We ran optB88-vdW on the (001) surface of Ruddlesden-Popper Ba2PbO4 [I4/mmm] (19.9 Å film) and found that its electron affinity is 2.4 eV.
We ran HSE06@PBE on a polar orthorhombic ZrO2(100) slab (10.6 Å thick film) and found that its electron affinity is 2.7 eV. When ZrO2 (phase not stated) is measured, the electron affinity is 2.4 eV.
When the (11-20) surface of LaAgO2 [P63/mmc] (9.6 Å film) is calculated with PBE, the electron affinity is 1.8 eV.
We ran PBEsol on a beta-NaS(11-20) slab [#194] (11.2 Å thick film) and found that its electron affinity is 2.9 eV.
When a 2D form of CdCl2 [#166] (thickness of 2 layers) is calculated with HSE06@PBE, the electron affinity is 3.9 eV.
When a sheet of Zn3Pb2SiCl18 is calculated with LDA, the electron affinity is 6.5 eV.
We ran HSE06@PBE on a Ta2O5(010) slab [#59] (19.7 Å thick film) and found that its electron affinity is 3.9 eV. In the lab, Ta2O5 (phase not stated) shows an electron affinity of 3.3 eV.
When a SrZn2AsSb(11-20) slab [#156] (4.3 Å thick film) is calculated with PBEsol, the electron affinity is 2.9 eV.
We ran r2SCAN on a 2D form of GeSb2Te4 (remark: doubtful) and found that its electron affinity is 4.2 eV.
We ran PBE+D3(BJ) on a K4OI2(100) slab [#139] (10.7 Å thick film) and found that its electron affinity is 1.3 eV.
When a hexagonal K3Sb(0001) slab (21.4 Å thick film) is calculated with PBE, the electron affinity is 1.9 eV. As measured, K3Sb (hexagonal, P63/mmc) has an electron affinity of 1.6 eV (n-type photocathode).
When a RbInTe2(101) slab [#140] (5.6 Å thick film) is calculated with PBEsol, the electron affinity is 2.5 eV.
We ran rSCAN on a diamond cubic Si(111) slab (H-passivated thin film, t = 15.7 Å) and found that its electron affinity is 3.8 eV.
We ran revPBE on a CdSiP2(11-20) slab [#160] (7.8 Å thick film) and found that its electron affinity is 4.5 eV.
We ran r2SCAN on a 2D form of Tl2O [#166] (thickness of 4 layers) and found that its electron affinity is 3.9 eV.
We ran PBE on an orthorhombic SrSnO3(001) slab [#62] (5.8 Å thick film) and found that its electron affinity is 3.3 eV.